First-principles data

O vacancy near the HfO2/Ga-terminated GaAs(001) interface, 4.4 Å into the amorphous HfO2 from interface 2, the lower cation-terminated (001) face of GaAs against HfO2, at a site bonded to 3 Hf, Fermi level at the VBM of GaAs, against O2 molecules by HISS (remark: one site in one model; a lower structure may be missing; not checked against measurements) => formation energy for a defect charge of +2 3.09 eV
bare w-ZnO(10-10), surface Zn atom (bonded to 3 O, and to N of the adsorbate; 0.1 Å below the adsorbate-free surface's top heavy atom; one of 2 alike) beside the adsorbed product of the step Sn(NMe2)4 → Sn(NMe2)3* + NMe2*, coverage 0.75 per nm² by HSE06 ΔSCF on r²SCAN+rVV10 geometries (remark: its lab check passed, but had no case like this; its calibration, in a metal, may not carry over; the product may have lower forms) => Zn 2p3/2 binding energy (referenced to the vacuum level of the adsorbate-free surface, calibrated to one measured line) 1026.76 eV
a C dangling bond (backed by three Si) near the interface of SiO2 on the polar faces of 4H-SiC (model 2), 0.8 Å into the 4H-SiC from interface 2, the C face, (000-1), of 4H-SiC against SiO2, total charge 0, reaction: C• + H2 → C-H + H by LC-ωPBE (remark: one path at one site in one model; the start is hardly a minimum; the same calculation in HSE06 missed its lab check) => initial-state energy relative to the isolated neutral dangling bond and gas-phase H2 1.00 eV
intermediate of the gas-phase ligand exchange NbH3Cp2 + Al(CH3)3 → NbH3(CH3)Cp + Al(CH3)2Cp, singlet, with both the old and the new bonds by ωB97X-D3(BJ) => d(Nb–C) for the bond broken by the reaction 2.72 Å, MBO(Nb–C) for the bond broken during the reaction 0.56, d(Al–C) for the bond broken by the reaction 2.00 Å, MBO(Al–C) for the bond broken during the reaction 0.75, niobium–carbon distance for the bond that the reaction forms 2.48 Å, Mayer bond order of the Nb–C bond formed in the reaction 0.45
AlN(10-10), with one NH2 on each top Al and one H on each top N, band of the rock of NH2 bonded to Al (the lower in wavenumber of 2 such; 2 modes per cell) at the reacting site after the step N-H* + HfCl4 → N-HfCl3* + HCl, 0.9 nm² cell by HSE06-D3(BJ) (remark: the product may have lower forms; less sure, as it couples to atoms that were held) => intensity-weighted band centre (harmonic) 697 cm-1
Co(CH3N(CH2)CH2CH2N(CH3)CH3) adsorbed on Al/Co-terminated CoAl(110) precovered with 5.5 AlCl per nm², 0.91 nm² cell by RPBE//rev-vdW-DF2 (remark: the same calculation in rev-vdW-DF2 missed its lab check on clean surfaces; an adsorbed state may be short-lived) => formation energy relative to Co(s), CH4(g), NH3(g) and H2(g) 9.61 eV, change in adsorption energy relative to the clean surface (positive = weaker binding) 1.66 eV
hexafluoroacetylacetone (enol) adsorbed on Si(100)-(2×1), with one NH2 and one H on each dimer, and every NH2 on the same side of the row, coverage 0.85 per nm², intact by HSE06-D3//r²SCAN+rVV10 (remark: not checked against measurements; at best metastable, as a reacted form is lower in r2SCAN+rVV10) => energy of adsorption, negative when adsorption is favorable -0.55 eV
aqueous cleavage of the Sn-O bond of Sn(OH)3-OGa(OH)2(H2O) (a cluster model of an oxide of In, Ga, Zn or Sn, such as IGZO or ITO) by H2O2 (keeping its O-O bond), 3 further explicit waters, etchant at 1 mol/L, a path on which the metal first binds the new group by B3LYP-D4/C-PCM (remark: this method missed its lab check; the metal has fewer neighbors than in many solids, so may react far more easily than its film; the metal may hold too few waters; ωB97M-V's barriers on metals are below measured ones; forms with a further bridge, which can be much lower, were left out) => G(top) − G(bottom) at 25 °C for the two points that set the ωB97M-V barrier 34.5 kJ/mol
the reaction Ru(CH2CHCHCH2)(CO)3* + O* → Ru(CH2CHCHCH)(CO)3* + OH* on Ru(0001) precovered with 10.1 O per nm², 1.59 nm² cell by harmonic transition-state theory on optB88-vdW//rev-vdW-DF2 (remark: the same calculation in rev-vdW-DF2 missed its lab check on clean surfaces' barriers; a ligand is bound by another atom than usual; may be too fast, as any rise to the separated fragments isn't counted) => lg(k_f/s⁻¹) at 200 °C, site-normalised, unit coverages 1.2, lg(k_f/s⁻¹) at 300 °C, site-normalised, unit coverages 3.8, lg(k_f/s⁻¹) at 400 °C, site-normalised, unit coverages 5.7
hydroxylated (-111) facet of m-HfO2 bearing 2.3 terminal and 2.3 bridging OH groups plus 2.3 adsorbed H2O per nm², Mo atom (bonded to 6 F, and to 2 O of the surface) of intact adsorbed MoF6, coverage 0.76 per nm² by r²SCAN on r²SCAN+rVV10 geometries (remark: a bond of the surface opens) => Bader atomic charge q(Mo) in the electronic ground state 3.05 e
α-cristobalite SiO2(101) with 4.9 single silanols per nm², reaction O-Zr(NEtMe)3* + H2O + H2O → O-Zr(NEtMe)2(OH)* + HNEtMe + H2O (co-reactant's ligand exchange; following O-H* + Zr(NEtMe)4 → O-Zr(NEtMe)3* + HNEtMe; the grafted Zr is bonded to one O and one OH of the surface), 1.63 nm² cell by r²SCAN+rVV10 (remark: other bonds change too) => TS bond length of the new H-O bond 1.44 Å, TS bond length of the new H-N bond 1.38 Å, TS bond length of the new Zr-O bond 2.28 Å, transition-state O-H bond length, shorter of the two bonds broken 1.06 Å, interatomic O-H distance at the TS for the longer of two bonds that break 1.16 Å, TS bond length of the scissile Zr-N bond 2.21 Å
adsorbed CH3CHCH3 → adsorbed CH3CCH3 + adsorbed H on η2-CuAl(001) with Al/Cu termination, lattice axes labelled so that b < c < a by optB88-vdW//rev-vdW-DF2 (remark: the same calculation in rev-vdW-DF2 missed its lab check) => intrinsic activation energy of the surface step, from the adsorbed reactant 1.52 eV
IrCl(CO)3 adsorbed on Si-terminated IrSi(011) (axes b < a < c) precovered with 7.6 CH3 per nm², 1.57 nm² cell by RPBE//rev-vdW-DF2 (remark: the same calculation in rev-vdW-DF2 missed its lab check on clean surfaces; an adsorbed state may be short-lived) => E_ad (negative = bound) 0.25 eV
amorphous phase of In-Ga-Zn-O with 1:4:1 cation stoichiometry, Ga atom (bonded to 5 O; 3.20 Å from the defect) at an O vacancy (charge 0; the missing O was bonded to 3 In and 1 Ga; nearest metals Ga at 1.6 Å, In at 1.8 Å, In at 2.6 Å, In at 2.7 Å and Ga at 3.2 Å) by LAK on r²SCAN geometries (remark: such values missed their lab check; a learned potential made the glass) => ⁷¹Ga quadrupolar coupling constant C_Q -20.4 MHz
Si0.5Ge0.5(100)-(2×1), with one H on each dimer atom, reaction Si-H* + AlCl3 → Si-AlCl2* + HCl (ligand exchange on a hydrogen-ended surface), 1.22 nm² cell by transition-state theory on RPBE//r²SCAN+rVV10 (remark: not checked against measurements; one random arrangement of the alloy) => log10 of the reaction rate per free site in s⁻¹ from the gas at 1 Torr and 100 °C -18.0, log10 of the reaction rate per free site in s⁻¹ from the gas at 1 Torr and 200 °C -13.8, log10 of the reaction rate per free site in s⁻¹ from the gas at 1 Torr and 300 °C -11.0, log10 of the reaction rate per free site in s⁻¹ from the gas at 1 Torr and 400 °C -9.0
TiN(001)/a-Al2O3/TiN(001) (+5.2 O/nm²), added Al atom (bonded to 6 O at 1.89 to 2.11 Å; 2.1 Å into the amorphous Al2O3 from the electrode's outer plane) at Al on N's site (2.1 Å into the amorphous Al2O3 from the electrode's outer plane) in a stack by PBEsol ΔSCF on r²SCAN geometries (remark: atoms' shifts narrowly missed their lab check; one small model of the interface; the stack has a lower, rebuilt form; includes a wider rearrangement of the stack; atoms move off their sites; the oxide's binding energies are probably too high) => Al 2p BE (vs. E_F, calibrated to one measured line) 75.37 eV
adsorbate-free Mo(110), C atom (bonded to H and 2 C, and to 2 Mo of the surface; one of 2 alike) of intact adsorbed RuCp2, coverage 0.89 per nm² by PBEsol ΔSCF on r²SCAN+rVV10 geometries (remark: its lab check passed, but had no case like this; partly dissociated, with a bond stretched by over 18%) => C 1s binding energy (referenced to the Fermi level, calibrated to one measured line) 284.31 eV
Co(acac)2 adsorbed on Si-terminated CoSi2(111) precovered with 2.7 acac per nm², 1.49 nm² cell, acac: acetylacetonate by r²SCAN+rVV10//rev-vdW-DF2 (remark: the same calculation in rev-vdW-DF2 missed its lab check on clean surfaces; an adsorbed state may be short-lived; the search may have missed a lower arrangement of the layer; may be bound too weakly, as this method favours another spin; it binds differently on the clean surface) => change in adsorption energy relative to the clean surface (positive = weaker binding) 1.49 eV
hydrogenated amorphous silicon carbonitride (SiCN:H) with 21% H (modelled as Si46N32C26H28), reaction Si-H + H2 → Si-H + H2 of one molecule with one Si-H bond, at one 1.46 Å bond picked as typical, with the attacked Si bonded to 1 H and 3 N, and the leaving H to 1 Si, at the transition state by r²SCAN+rVV10 (remark: the glass is a bond-switching model; other bonds change too) => ν_imag (rest of the glass frozen) 1122 cm-1, Si(attacked)–H(leaving) distance 1.72 Å, distance of the molecule's attacking hydrogen atom from the attacked silicon atom 1.64 Å, distance of the transferred hydrogen from the incoming molecule's attacking hydrogen 1.16 Å, distance between the leaving H and the transferred H 0.95 Å
Ta-site V in amorphous Cu50Ta50, mean over sites by RPBE on r²SCAN geometries (remark: not checked against measurements; a learned potential made the glass; only 2 sites gave a value) => E_sub with μ_V and μ_Ta set to the bulk elements 0.11 eV
amorphous InGaZnO4 surface model (OH coverage = 6.9 nm⁻²), band of the O-H stretch of hydrogen-bonded OH bonded to two Zn (one mode per cell) at the reacting site before the step O-H* + O-WF5* → (O)2WF4* + HF (earlier: WF6 binds at O-H and loses F as HF), 1.2 nm² cell by PBEsol (remark: one small patch, and a learned potential made the glass) => mean bond distance of the stretching bonds 0.982 Å
cubic rocksalt (B1) Al0.67Sc0.33N with zinc and hafnium substituting 2.08% and 2.08% of the cations, respectively, stress-free, one quasi-random Al30Sc16HfZnN48 cell by r²SCAN+rVV10 => average Bader charge of Al 2.52 e, average Bader charge of Sc 1.89 e, average Bader charge of Zn 1.16 e, average Bader charge of Hf 2.42 e, average Bader charge of N -2.28 e
InP, pair made of a vacant phosphorus site and magnesium at the indium position, in its lowest form at each charge by r2SCAN => V_rel (q = 0) -13.1 Å³, min. slope of formation energy vs. (001) biaxial tensile strain across orientational variants of the defect, charge 0 33 meV/%, upper bound over defect orientations of the formation energy change per unit tensile biaxial strain in the (001) plane, defect charge 0 86 meV/%, strain derivative of the defect formation energy for uniaxial stress along [110] (tensile strain positive), charge state 0, minimum over defect orientations 8 meV/%, strain sensitivity of the defect formation energy under [110] uniaxial tensile stress, signed maximum over orientations (q = 0) 77 meV/%
formation of CH2CHCH2* and H* from CH3CHCH2* on the Al/Rh-terminated RhAl(110) slab with Al(CH3) preadsorbed at a surface density of 5.9 nm⁻², 1.01 nm² cell by rev-vdW-DF2 (remark: this method missed its lab check on clean surfaces' barriers; the layer rearranges into a higher form than its reference, and a lower one may exist) => intrinsic activation energy of the surface step, from the adsorbed reactant 2.52 eV, energy of the activated complex relative to the reactant in the gas phase 2.32 eV
AuAl (P21/m), N at a vacancy of Au near Au on Al's site, replacing one 2e Al atom whose nearest neighbor is Au at 2.61 Å, cell with β = 92° by PBEsol + defect scattering theory (remark: not checked against measurements; less reliable, as a host atom has left its site; may depend on the cell's size) => average residual resistivity per at.% over crystal directions, dilute limit 35.0 μΩ cm per at.%
a single Ni adatom on Cu(100) under 3% of biaxial compression by transition-state theory on r²SCAN+rVV10 (remark: not checked against measurements) => surface-diffusion hop rate per path, lowest-barrier direction, 25 °C 550 s⁻¹, surface-diffusion hop rate per path, lowest-barrier direction, 100 °C 51000 s⁻¹, surface-diffusion hop rate per path, lowest-barrier direction, 250 °C 8.9e+06 s⁻¹, surface-diffusion hop rate per path, lowest-barrier direction, 400 °C 1.6e+08 s⁻¹
W (Im-3m), ordered alloy with Ag on 1 of 16 W sites, neutral W15Ag cell of symmetry Pm-3m, in tension along [100], other stresses relaxed by r2SCAN => σ_true at 15% tensile strain 24.0 GPa, σ_true at 16.3% tensile strain 24.1 GPa, σ_true at 17.5% tensile strain 24.1 GPa, σ_true at 18.1% tensile strain 23.4 GPa, σ_true at 18.8% tensile strain 22.5 GPa, σ_true at 20% tensile strain 19.6 GPa
Nb2N (P-31m, #162), O trapped at a vacancy of Nb by RPBE on rescaled r²SCAN geometries (remark: not checked against measurements) => log₁₀(N_vac/N_host) for a trapped O fraction of 0.5 at T = 100 °C -17.5, log₁₀(N_vac/N_host) for a trapped O fraction of 0.5 at T = 400 °C -10.1, log₁₀(N_vac/N_host) for a trapped O fraction of 0.5 at T = 800 °C -6.7
amorphous Ga2O3, O atom (bonded to 3 Ga; 3.18 Å from the defect) at interstitial H (charge -1; as H on metal; nearest metals Ga at 1.5 Å, Ga at 2.5 Å, Ga at 2.8 Å, Ga at 3.2 Å and Ga at 3.4 Å) by r2SCAN (remark: such values missed their lab check; a learned potential made the glass; usually not the lowest form at this charge) => electric quadrupole coupling constant C_Q of the O-17 nucleus 5.09 MHz, asymmetry parameter η of the electric field gradient tensor 0.59
4H-SiC, pair made of a vacant silicon site and magnesium at the silicon position, on the quasi-cubic site of Si and the quasi-cubic site of Si, net spin 1 μB at charge -1 and 2 μB at charge -2, in a metastable form at charge -2 by HSE06 (remark: the same atoms are lower as another defect; may be a broken-symmetry spin state; the spin is unsure; the pair isn't bound at some charges) => E(-1/-2) - E_VBM 1.71 eV, E_CBM - E(-1/-2) 1.43 eV
Al/Ru-terminated RuAl(110) with adsorbed Al(C2H5)2 by rev-vdW-DF2 => net QTAIM charge on the adsorbate 0.70 e, adsorption-induced work function shift Δφ for a surface area of 1.01 nm² per adsorbate -0.48 eV, ω_max of the adsorbate (harmonic) 2982 cm-1
TaAs (I4_1md, #109), free-standing 1.17 nm thick (001) film, 8 atomic layers, unlike faces with the top one Ta-terminated, with 8.4 O atoms/nm² adsorbed in an ordered layer on the top face by r2SCAN => O height above the topmost atom of the film 1.00 Å, smallest O adatom–Ta nearest-neighbour separation 1.99 Å